Simulation summary

We ran r2SCAN ΔSCF on r2SCAN+rVV10 geometries on a surface O atom (bonded to Hf, and to Ta of the adsorbate; accepting an H bond from O; level with the adsorbate-free surface's top heavy atom) beside the adsorbed product of the step O-Ta(NtBu)(NEt2)2* + H2O → O-Ta(NtBu)(NEt2)(OH)* + HNEt2 (earlier: Ta(NtBu)(NEt2)3 binds at O-H and loses NEt2 as HNEt2) on hydroxylated monoclinic HfO2 (-111) facet with 2.3 terminal OH and 2.3 μ-OH groups per nm² (surface concentration Γ = 0.76 nm⁻²) (remark: its lab check passed, but had no case like this; the product may have lower forms) and found that its BE(O 1s) relative to E_vac of the surface prior to adsorption (single-line experimental calibration) is 535.53 eV, its O 1s core-level shift with respect to the substrate line is 0.33 eV, its initial-state part of BE(O 1s) − BE(substrate O 1s) is 0.38 eV and its final-state contribution to the O 1s core-level shift relative to the substrate peak is -0.05 eV.